Calculated properties

Q: What does binary-encounter-Bethe (BEB) theory on Hartree-Fock orbitals with an ωB97M-V threshold give for gaseous Mo(iPrCp)2H2 (name: dihydridobis(isopropylcyclopentadienyl)molybdenum) (remark: not checked against measurements; Hartree-Fock's electronic state may differ from DFT's)?
A: The ionization rate constant Kiz for Maxwellian electrons at Te = 2 eV is 2.4e-15 m³/s, the ionization rate constant Kiz for Maxwellian electrons at Te = 3 eV is 1.3e-14 m³/s, the ionization rate constant Kiz for Maxwellian electrons at Te = 5 eV is 6.9e-14 m³/s and the ionization rate constant Kiz for Maxwellian electrons at Te = 10 eV is 3.2e-13 m³/s.

Task: estimate the binary-encounter-Bethe (BEB) theory on Hartree-Fock orbitals with an ωB97M-V threshold result for gaseous TiCp(NH2) (name: amido(cyclopentadienyl)titanium) (remark: not checked against measurements; Hartree-Fock's electronic state may differ from DFT's).
Answer: ionization rate constant Kiz for Maxwellian electrons at Te = 2 eV 1.2e-15 m³/s, ionization rate constant Kiz for Maxwellian electrons at Te = 3 eV 6.2e-15 m³/s, ionization rate constant Kiz for Maxwellian electrons at Te = 5 eV 3.1e-14 m³/s and ionization rate constant Kiz for Maxwellian electrons at Te = 10 eV 1.3e-13 m³/s

Q: What does binary-encounter-Bethe (BEB) theory on Hartree-Fock orbitals with an ωB97M-V threshold give for gaseous Zn(MeCp) (name: (methylcyclopentadienyl)zinc) (remark: not checked against measurements)?
A: The ionization rate constant Kiz for Maxwellian electrons at Te = 2 eV is 1.1e-15 m³/s, the ionization rate constant Kiz for Maxwellian electrons at Te = 3 eV is 6e-15 m³/s, the ionization rate constant Kiz for Maxwellian electrons at Te = 5 eV is 2.9e-14 m³/s and the ionization rate constant Kiz for Maxwellian electrons at Te = 10 eV is 1.3e-13 m³/s.

Q: What does binary-encounter-Bethe (BEB) theory on Hartree-Fock orbitals with an ωB97M-V threshold give for gaseous AlMe(NMe3) (name: methyl(trimethylamine)aluminium) (remark: not checked against measurements)?
A: The ionization rate constant Kiz for Maxwellian electrons at Te = 2 eV is 2.5e-15 m³/s, the ionization rate constant Kiz for Maxwellian electrons at Te = 3 eV is 1e-14 m³/s, the ionization rate constant Kiz for Maxwellian electrons at Te = 5 eV is 4.1e-14 m³/s and the ionization rate constant Kiz for Maxwellian electrons at Te = 10 eV is 1.5e-13 m³/s.

Task: estimate the binary-encounter-Bethe (BEB) theory on Hartree-Fock orbitals with an ωB97M-V threshold result for gaseous P(SiH3) (name: (silyl)phosphorus) (remark: not checked against measurements).
Answer: ionization rate constant Kiz for Maxwellian electrons at Te = 2 eV 4.2e-16 m³/s, ionization rate constant Kiz for Maxwellian electrons at Te = 3 eV 3e-15 m³/s, ionization rate constant Kiz for Maxwellian electrons at Te = 5 eV 1.7e-14 m³/s and ionization rate constant Kiz for Maxwellian electrons at Te = 10 eV 7.4e-14 m³/s

Task: estimate the binary-encounter-Bethe (BEB) theory on Hartree-Fock orbitals with an ωB97M-V threshold result for gaseous AlO(OH) (name: hydroxooxoaluminium) (remark: not checked against measurements).
Answer: ionization rate constant Kiz for Maxwellian electrons at Te = 2 eV 2.1e-16 m³/s, ionization rate constant Kiz for Maxwellian electrons at Te = 3 eV 1.6e-15 m³/s, ionization rate constant Kiz for Maxwellian electrons at Te = 5 eV 9.3e-15 m³/s and ionization rate constant Kiz for Maxwellian electrons at Te = 10 eV 4.5e-14 m³/s

Q: What does binary-encounter-Bethe (BEB) theory on Hartree-Fock orbitals with an ωB97M-V threshold give for gaseous CH2ClI (name: chloroiodomethane) (remark: not checked against measurements)?
A: The ionization rate constant Kiz for Maxwellian electrons at Te = 2 eV is 5e-16 m³/s, the ionization rate constant Kiz for Maxwellian electrons at Te = 3 eV is 3.6e-15 m³/s, the ionization rate constant Kiz for Maxwellian electrons at Te = 5 eV is 2e-14 m³/s and the ionization rate constant Kiz for Maxwellian electrons at Te = 10 eV is 9.1e-14 m³/s.

Task: estimate the binary-encounter-Bethe (BEB) theory on Hartree-Fock orbitals with an ωB97M-V threshold result for gaseous RhMe(CO)2 (name: dicarbonyl(methyl)rhodium) (remark: not checked against measurements; Hartree-Fock's electronic state may differ from DFT's).
Answer: ionization rate constant Kiz for Maxwellian electrons at Te = 2 eV 4.2e-16 m³/s, ionization rate constant Kiz for Maxwellian electrons at Te = 3 eV 2.9e-15 m³/s, ionization rate constant Kiz for Maxwellian electrons at Te = 5 eV 1.7e-14 m³/s and ionization rate constant Kiz for Maxwellian electrons at Te = 10 eV 8.9e-14 m³/s